1. orthorhombic Y3Ge5(011) deposited on orthorhombic SrBi2Ta2O9(100): r2SCAN+rVV10 minimum interfacial distance 2.20 angstrom, interface dipole (ID) -2.22 eV
2. AlAs0.3125P0.0625Sb0.625–Al0.5625Ga0.4375P0.1875Sb0.8125 heterointerface, strained to GaSb (001): HSE06 with spin–orbit coupling conduction band offset of Al0.5625Ga0.4375P0.1875Sb0.8125 with respect to AlAs0.3125P0.0625Sb0.625 0.110 eV, valence band offset of AlAs0.3125P0.0625Sb0.625 with respect to Al0.5625Ga0.4375P0.1875Sb0.8125 -0.242 eV, theoretical bandgap of AlAs0.3125P0.0625Sb0.625 1.275 eV, theoretical bandgap of Al0.5625Ga0.4375P0.1875Sb0.8125 1.144 eV
3. P4/mmm NbIr(100) on C2/c Y2SiO5(11-1): r2SCAN+rVV10 with HSE06 band edges (remark: this method failed a lab check: a barrier's change between two metals on one substrate) Φ_Bn 1.47 eV, Φ_Bp 5.09 eV
4. cubic SiGe(110) deposited on tetragonal BaSrTi2O6(100) [perovskite (110)]: r2SCAN+rVV10 work of interfacial separation 1.75 J/m², minimum interfacial distance 1.70 angstrom, interface dipole (ID) 1.35 eV
5. film of cubic YNiBi(100) on orthorhombic BaTiO3(100): r2SCAN+rVV10 with HSE06 band edges valence band offset of YNiBi with respect to BaTiO3 3.62 eV, conduction band offset of YNiBi with respect to BaTiO3 0.33 eV
6. bcc W(100) deposited on 6H SiC(10-10): r2SCAN+rVV10 minimum interfacial distance 2.13 angstrom, interface dipole (ID) -1.00 eV
7. Rh in Au at 550 K: DFT-r2SCAN ΔG_seg (bulk → GB) -0.044 eV, segregation energy at the most favourable site 0.045 eV, volume change per solute atom -4.059 Å^3
8. ZrMo2 on GaN(000-1): DFT-r2SCAN specific interface energy γ_i -0.68 J/m²
9. Al0.625Ga0.375Sb/InAs0.6875P0.3125 on GaSb(001): HSE06 with spin–orbit coupling conduction band offset of InAs0.6875P0.3125 with respect to Al0.625Ga0.375Sb -1.250 eV, valence band offset of Al0.625Ga0.375Sb with respect to InAs0.6875P0.3125 0.420 eV, theoretical bandgap of Al0.625Ga0.375Sb 1.302 eV, theoretical bandgap of InAs0.6875P0.3125 0.472 eV
10. LaGaO3/BaTiO3 on SrTiO3(001): a dielectric-dependent hybrid with spin–orbit coupling valence band offset of LaGaO3 with respect to BaTiO3 -0.325 eV, theoretical bandgap of LaGaO3 5.777 eV, theoretical bandgap of BaTiO3 3.203 eV
11. hexagonal Cd(0001) deposited on tetragonal ZrS(001): r2SCAN+rVV10 work of interfacial separation 0.59 J/m², minimum interfacial distance 3.12 angstrom, interfacial contact potential 0.43 eV
12. PbFCl-type BaHBr(001) deposited on cubic CdTe(100): r2SCAN+rVV10 work of interfacial separation 0.47 J/m², minimum interfacial distance 3.09 angstrom, interface dipole (ID) -0.19 eV